Calculated properties

cassiterite (SnO2), point defect Mo_{Sn}, charge +2 by HSE06 => distance from Mo to O (the 4 nearest O) 1.90 Å, stretching force constant between Mo and O (the 4 nearest O) 7.1 eV/Å², distance from Mo to O (the 5th to 6th nearest O) 1.94 Å, stretching force constant between Mo and O (the 5th to 6th nearest O) 4.1 eV/Å²
monoclinic HfO2 (space group P21/c), Mo on Hf's site, charge +2 by HSE06 => distance from Mo to O (the 4th nearest O) 1.99 Å, stretching force constant between Mo and O (the 4th nearest O) 5.6 eV/Å², distance from Mo to O (the 5th nearest O) 2.01 Å, stretching force constant between Mo and O (the 5th nearest O) 4.4 eV/Å², distance from Mo to O (the 6th nearest O) 2.18 Å, stretching force constant between Mo and O (the 6th nearest O) 0.0 eV/Å²
alpha-Ga2O3 (space group R-3c), Mo on Ga's site, charge +3 by r²SCAN => distance from Mo to O (the 3 nearest O) 1.81 Å, stretching force constant between Mo and O (the 3 nearest O) 20.4 eV/Å², distance from Mo to O (the 4th to 6th nearest O) 2.04 Å, stretching force constant between Mo and O (the 4th to 6th nearest O) 4.3 eV/Å²